First-principles data

[rev-vdW-DF2] surface reaction SiCl₂I₂* → SiClI₂* + Cl* on the Si-terminated MnP-type RhSi(011) surface (axes b < a < c) (remark: a reactant or product has no intact minimum; further bonds break past the saddle): length of the breaking Cl-Si bond in the transition state = 2.14 angstrom, modulus of the imaginary harmonic frequency of the transition structure on a rigid slab = 53 cm-1, q_Bader(ads) at the TS = -0.22 e, ZPE correction to E_a,fwd = -0.02 eV
[rev-vdW-DF2] surface reaction SiClI₂* → SiI₂* + Cl* on the Si-terminated PtSi(011) surface (axes b < a < c) (remark: an earlier saddle may be higher; further bonds break past the saddle): length of the breaking Cl-Si bond in the transition state = 2.84 angstrom, modulus of the imaginary harmonic frequency of the transition structure on a rigid slab = 85 cm-1, q_Bader(ads) at the TS = -0.69 e, ZPE correction to E_a,fwd = -0.01 eV